First-principles data

## Si3Ge (P-4m2) with N on 1.56% of the Ge sites (1.9×10²⁰ cm⁻³), ordered alloy, periodic array of neutral dopants, at the undoped r2SCAN lattice, site symmetry m, no spin-orbit coupling
LAK on r2SCAN geometries results
remark: not checked against measurements; another form is close in energy, and other methods may prefer it
doping-induced valence band edge shift (aligned at the host cores): -0.004 eV
retained spectral weight at the valence band maximum (VBM): 92 %
atom-projected weight of N at the valence band edge E_V: 0.5 %
spin splitting at the top of the valence band (E_minority − E_majority): -0.011 eV
E_C(doped) − E_C(undoped) with the host cores aligned: -0.017 eV
retained spectral weight at the conduction band minimum (CBM): 75 %

## Cd-doped InAlP2 (P-4m2, 3.12% of In sites substituted, 3.4×10²⁰ cm⁻³), ordered alloy, periodic dopants in charge state q = 0, undoped lattice parameters from r2SCAN, w/o SOC
r2SCAN results
remark: not checked against measurements
doping-induced valence band edge shift (aligned at the host cores): 0.070 eV
retained spectral weight at the valence band maximum (VBM): 88 %
atom-projected weight of Cd at the valence band edge E_V: 3.3 %
E_C(doped) − E_C(undoped) with the host cores aligned: 0.029 eV
retained spectral weight at the conduction band minimum (CBM): 99 %
CBM weight on Cd: 0.6 %